Formula	Symmetry	Case	Method	Work function [eV]
CGe₃	-	(11-20)-oriented film, about 7 Å thick ({110} on the underlying cubic axes)	PBEsol	4.5
(11-20)-oriented MgNi₂Si₂Y surface	P-3m1	6.0 Å film	MGGAC	4.2